First-principles data

[HISS] near-interface O vacancy with incorporated H in the GeO2/Ge(001) stack, in the amorphous GeO2, 0.4 Å away from interface 1 (remark: one site in one model; the passivant doesn't stay bonded at the defect; the same calculation in HSE06 missed its lab check): +1/-1 CTL with respect to the VBM of Ge = 0.63 eV